First-principles data

ωB97X-D3(BJ) run on the gas-phase oxygen transfer Ir(EtCp)(CO) + N2O → IrO(EtCp)(CO) + N2 finished: Hirshfeld stockholder charge of the first reactant's iridium atom = 0.02 e, reacting N-O bond distance in reactant 2 = 1.18 angstrom, Mayer bond order of the reacting N-O bond in the second reactant = 1.74, q(N) (Hirshfeld, reacting atom of reactant 2) = 0.22 e